Calculated properties

Formula; Symmetry; Case; Functional; Theoretical minimum direct band gap [eV]
triclinic C14H4S12; P-1; pressure: 2 GPa; HISS; 2.115